Simulation summary

formula & symmetry & theory & density [g/cm³] & energy above competing phases [meV/atom] & cohesive energy [eV/atom] & states at Fermi level [per eV per atom] \\
\hline
TlOs$_3$O$_9$ & #183 & DFT (r2SCAN) & 8.90 & -4 & 5.11 & 0.38 \\